Simulation summary

Crystal	Symmetry	Method	Result	expt.
orthorhombic barium chromium oxide BaCr2O4	No. 59	r2SCAN meta-GGA	crystallographic density Dx 5.40 g/cm³; energy relative to competing phases -61 meV/atom; atomization energy per atom 5.53 eV atom⁻¹	BaCr2O4 (orthorhombic): density = 4.9 g/cm³
monoclinic Cu2SiS3	-	r²SCAN+rVV10	crystallographic density Dx 4.04 g/cm³; energy relative to competing phases 3 meV/atom; atomization energy per atom 4.27 eV atom⁻¹	density = 3.924 g/cm³ (monoclinic, from X-ray cell)
beta-AgVO3	No. 8	r²SCAN+rVV10	crystallographic density Dx 5.62 g/cm³; energy relative to competing phases -14 meV/atom; atomization energy per atom 5.20 eV atom⁻¹	AgVO3 (orthorhombic): density = 5200 kg/m³
six-layer hexagonal BaRuO3	-	r2SCAN meta-GGA	crystallographic density Dx 7.07 g/cm³; energy relative to competing phases -27 meV/atom; atomization energy per atom 5.42 eV atom⁻¹; density of states at the Fermi level 0.24 per eV per atom	-
monoclinic strontium molybdenum nitride Sr3MoN4	No. 15	r2SCAN meta-GGA	crystallographic density Dx 4.58 g/cm³; energy relative to competing phases -67 meV/atom; atomization energy per atom 4.90 eV atom⁻¹	-
orthorhombic cesium rubidium selenide CsRbSe5	No. 19	r²SCAN+rVV10	crystallographic density Dx 4.46 g/cm³; energy relative to competing phases -1 meV/atom; atomization energy per atom 2.89 eV atom⁻¹	-
orthorhombic potassium magnesium oxide K2MgO2	No. 72	r2SCAN meta-GGA	crystallographic density Dx 2.65 g/cm³; energy relative to competing phases 11 meV/atom; atomization energy per atom 3.71 eV atom⁻¹	-
trigonal lithium magnesium aluminum fluoride LiMgAlF6	No. 150	r²SCAN+rVV10	crystallographic density Dx 3.24 g/cm³; energy relative to competing phases -15 meV/atom; atomization energy per atom 5.14 eV atom⁻¹	-